Task: estimate the LDA result for hexagonal MoP (+3.6% strain along [11-20], no Poisson relaxation).
Answer: average DOS within approximately ±0.2 eV of the Fermi level 0.452 states/eV per atom and Fermi-surface average of vF 5.552 10⁵ m/s

Task: estimate the WC result for monoclinic Ag2Ni3Sn2 (C2/m, monoclinic) (+1.5% [010] uniaxial strain).
Answer: average DOS within approximately ±0.2 eV of the Fermi level 0.656 states/eV per atom

Task: estimate the PW91 result for rutile TaO2 (P42/mnm) (at 6 GPa).
Answer: average DOS within approximately ±0.2 eV of the Fermi level 0.391 states/eV per atom

Task: estimate the PW91 result for orthorhombic Cd3In (Immm, orthorhombic) (+1.6% strain along [100], no Poisson relaxation).
Answer: average DOS within approximately ±0.2 eV of the Fermi level 0.339 states/eV per atom and Fermi-surface average of vF 11.81 10⁵ m/s

Task: estimate the GGA-PBEsol result for monoclinic CrTa2TiW2 (C2/m, monoclinic) (+3.6% strain along [100], no Poisson relaxation).
Answer: average DOS within approximately ±0.2 eV of the Fermi level 0.447 states/eV per atom, E_strained − E_unstrained 22.95 meV atom⁻¹ and uniaxial tensile stress (negative in compression) 12.41 GPa

Q: What does GGA-PBEsol give for YNbSi2 (Pmc21)?
A: The average DOS within approximately ±0.2 eV of the Fermi level is 0.288 states/eV per atom.

Task: estimate the GGA-PBE result for CdSnSSe (Pmm2) (on the lattice of PbSnSSe).
Answer: average DOS within approximately ±0.2 eV of the Fermi level 0.125 states/eV per atom

In the lab, B2Hf (P6/mmm) shows a shear modulus of 228 GPa and a Young's modulus of 520 GPa (approximate value).
Task: estimate the r²SCAN result for AlB2-type B2Hf.
Answer: average DOS within approximately ±0.2 eV of the Fermi level 0.093 states/eV per atom, isotropic shear modulus μ (Hill approximation) 254.4 GPa, isotropic Young's modulus in the Voigt–Reuss–Hill (VRH) scheme 576.6 GPa, elastic tensor component C11 625.0 GPa, elastic tensor component C12 68.08 GPa and elastic tensor component C13 128.3 GPa